Calculations on ScInAlGaO6 (#146) with MACE-MPA-0 (machine-learned potential) yield a V/N of 11 A^3/atom.